Calculated properties

With hybrid DFT (HSE06), we obtain for CdHg5Te6 (P1) a calculated energy gap between occupied and unoccupied states of 0.118 eV. Calculations on the point defect Te<sub>Sb</sub><sup>0</sup> (site 2 of 5) in ScSb<sub>5</sub>Se<sub>3</sub>Te<sub>6</sub> (No. 1) (30-site supercell) with DFT (LDA) yield a calculated energy gap between occupied and unoccupied states of 0.000 eV. Calculations on In<sub>3</sub>Ga<sub>2</sub>AlAs<sub>6</sub> (No. 25) with DFT (LDA) yield a calculated energy gap between occupied and unoccupied states of 0.090 eV. Calculations on niobium diarsenide (NbAs<sub>2</sub>) (No. 12) with BEEF-vdW yield a calculated energy gap between occupied and unoccupied states of 0.000 eV. With AM05, we obtain for the point defect Fe<sub>Mn</sub> in TiMnO<sub>4</sub> (No. 119) (site fraction 1/5) a calculated energy gap between occupied and unoccupied states of 0.000 eV. With AM05, we obtain for As substituting for Bi in Ba2SrNBi (P2/m) (1 in 6) a calculated energy gap between occupied and unoccupied states of 0.000 eV. Calculations on CaSb<sub>7</sub>Te<sub>6</sub> (No. 8) (middle impurity pair) with hybrid DFT (HSE06) (remark: doubtful) yield a calculated energy gap between occupied and unoccupied states of 0.000 eV. With DD-RSH-CAM, we obtain for the point defect B<sub>O</sub> (4-fold site) in red lead (Pb<sub>3</sub>O<sub>4</sub>) (No. 55) (site fraction 1/16) a calculated energy gap between occupied and unoccupied states of 0.000 eV. With WC, we obtain for the point defect Ga<sub>Si</sub> (site 2 of 5) in GeSi<sub>5</sub> (No. 187) (site fraction 1/40) a calculated energy gap between occupied and unoccupied states of 0.000 eV. Calculations on In7AlAs8 (I-4m2) with GAM yield a calculated energy gap between occupied and unoccupied states of 0.000 eV. Calculations on the point defect Fe<sub>Zn</sub> (site 4 of 4) in HgZn<sub>2</sub>Se<sub>3</sub> (No. 156) (site fraction 1/12) with hybrid DFT (HSE06) yield a calculated energy gap between occupied and unoccupied states of 0.602 eV, a total spin magnetic moment of the cell of 4 μB and a maximum site-projected spin moment of 3.534 μB. With r²SCANh, we obtain for the point defect P<sub>S</sub> (next to 3 Sn) in HfSnS<sub>2</sub>Se<sub>2</sub> (No. 12) (site fraction 1/8) a calculated energy gap between occupied and unoccupied states of 0.000 eV.